NaS4TiU (Imma) / r2SCAN / volume 23.5 Å³/atom
CeSb2 (Cmce) / r²SCAN+rVV10 / volume 29.3 Å³/atom
Co2Ga5Zr4 (P2/m) / r2SCAN / volume 17.3 Å³/atom
BiIn8Sn2 (C2/m) / r2SCAN / volume 27.9 Å³/atom